ωB97M-V//r2SCAN+rVV10 gives C$_{2}$H$_{4}$ adsorbate on NH$_{2}$/NH-terminated β-Si$_{3}$N$_{4}$(0001) (6.0 NH$_{2}$ nm⁻², 6.0 NH nm⁻²) (non-dissociative adsorption, θ = 0.67 nm⁻²) (remark: not checked against measurements) an E$_{slab}$+ads − E$_{slab}$ − E$_{ads}$,free of -0.23 eV.
rev-vdW-DF2//r2SCAN+rVV10 predicts that SiCl4 adsorbed on amorphous SiO2 with 4.1 F per nm² (coverage 0.69 per nm², intact) (remark: not checked against measurements; one small patch, and a learned potential made the glass; the surface is metastable, as it has a lower form) has an E$_{slab}$+ads − E$_{slab}$ − E$_{ads}$,free of -0.40 eV.
r2SCAN+rVV10//rev-vdW-DF2 gives CH4 adsorbed on Mo(321) precovered with 5.4 C per nm² (1.11 nm² cell) (remark: the same calculation in rev-vdW-DF2 missed its lab check on clean surfaces; the surface itself rearranges; the layer rearranges into a lower form than its reference; the layer has a lower arrangement that the search missed) a chemisorption or physisorption energy (negative if bound) of -0.54 eV.
RPBE-D3//r2SCAN+rVV10 gives ZrCl$_{4}$ on NH$_{2}$/H-terminated Si(100)-(2×1), one of each per dimer, with the NH$_{2}$ groups all on one side of the dimer row (non-dissociative adsorption, θ = 0.85 nm⁻²) (remark: not checked against measurements) an E$_{slab}$+ads − E$_{slab}$ − E$_{ads}$,free of -1.54 eV.
rev-vdW-DF2//r2SCAN+rVV10 predicts that Hf(NEtMe)4 adsorbed on bare α-Al2O3(0001) (non-dissociative adsorption, θ = 0.73 nm⁻²) (remark: not checked against measurements) has an E$_{slab}$+ads − E$_{slab}$ − E$_{ads}$,free of -5.40 eV.
r2SCAN+rVV10 predicts that adsorption system of ZrCl$_{4}$ on hydroxylated TiO$_{2}$(001) (anatase), 4.7 terminal OH nm^-2 (non-dissociative adsorption, θ = 0.78 nm⁻²) (remark: not checked against measurements; the real surface's reconstruction is left out) has an E$_{slab}$+ads − E$_{slab}$ − E$_{ads}$,free of -1.87 eV.
r2SCAN+rVV10//rev-vdW-DF2 predicts that CH$_{2}$CNH adsorbed on the (111) facet of NiSi$_{2}$ with Si as the terminating layer (remark: the same calculation in rev-vdW-DF2 missed its lab check) has a chemisorption or physisorption energy (negative if bound) of -2.26 eV and a formation energy taking CH$_{4}$(g), NH$_{3}$(g) and H$_{2}$(g) as reference states of 2.52 eV.
rev-vdW-DF2 predicts that SiH3(NiPr2) adsorbed on bare CoSi2(111), ending in a Si-Co-Si trilayer (coverage 0.91 per nm², intact) (remark: not checked against measurements; at best metastable, as a reacted form is lower in r2SCAN+rVV10) has an E$_{slab}$+ads − E$_{slab}$ − E$_{ads}$,free of -0.63 eV.
RPBE-D3//r2SCAN+rVV10 predicts that AlEt3 adsorbed on bare β-Ga2O3(010) (non-dissociative adsorption, θ = 0.73 nm⁻²) (remark: not checked against measurements; partly dissociated, with a bond stretched by over 18%; counts from the monomer, though the vapour can be largely dimers; the surface is metastable, as it has a lower form; at best metastable, as a reacted form is lower in r2SCAN+rVV10) has an E$_{slab}$+ads − E$_{slab}$ − E$_{ads}$,free of -2.47 eV.
r2SCAN+rVV10 predicts that SiH$_{3}$/fluorinated m-HfO$_{2}$(-111) (18.3 F nm⁻²) (non-dissociative adsorption, θ = 0.76 nm⁻²) (remark: not checked against measurements; the surface is metastable, as it has a lower form; a bond of the surface opens) has an E$_{slab}$+ads − E$_{slab}$ − E$_{ads}$,free of -0.92 eV.
rev-vdW-DF2 predicts that Al(CH3CH(CH2)CH3)2Cl adsorbed on Al/Sc-terminated Al3Sc(111) (remark: this method missed its lab check) has a chemisorption or physisorption energy (negative if bound) of -1.91 eV and a ΔE$_{form}$ (ref. Al(s), CH$_{4}$(g), HCl(g), H$_{2}$(g)) of 2.10 eV.
RPBE//rev-vdW-DF2 gives the Al(C$_{2}$H$_{5}$)$_{3}$/NiAl(110) adsorption system (Al/Ni-terminated, 12.8 Al/nm² preadsorbed) (cell cross-section 0.94 nm^2) (remark: the same calculation in rev-vdW-DF2 missed its lab check on clean surfaces; an adsorbed state may be short-lived) a chemisorption or physisorption energy (negative if bound) of -0.27 eV and a weakening of adsorption relative to the clean surface (positive if weaker) of -0.43 eV.
optB88-vdW//rev-vdW-DF2 predicts that RuO$_{4}$ on O/Ru(10-15) at an O precoverage of 8.9 atoms/nm² (cell cross-section 1.35 nm^2) (remark: the same calculation in rev-vdW-DF2 missed its lab check on clean surfaces; the layer rearranges into a higher form than its reference, and a lower one may exist; the search may have missed a lower arrangement of the layer) has a chemisorption or physisorption energy (negative if bound) of -3.78 eV.
HSE06-D3//r2SCAN+rVV10 gives Pt(MeCp)Me3 adsorbed on Si0.5Ge0.5(100)-(2×1), with one H on each dimer atom (non-dissociative adsorption, θ = 0.82 nm⁻²) (remark: not checked against measurements; one random arrangement of the alloy) an E$_{slab}$+ads − E$_{slab}$ − E$_{ads}$,free of -0.71 eV.
RPBE//rev-vdW-DF2 gives N2 adsorbed on Ir(211) (remark: the same calculation in rev-vdW-DF2 missed its lab check) a chemisorption or physisorption energy (negative if bound) of -0.62 eV and a formation energy with NH$_{3}$(g) and H$_{2}$(g) as reference states of 0.99 eV.
optB88-vdW//rev-vdW-DF2 predicts that AlCl2I adsorbed on Al-terminated γ-TiAl(110) (remark: the same calculation in rev-vdW-DF2 missed its lab check; some starts fell apart, so it may be short-lived) has a chemisorption or physisorption energy (negative if bound) of -2.09 eV and a ΔE$_{form}$ (ref. Al(s), HCl(g), HI(g), H$_{2}$(g)) of -5.26 eV.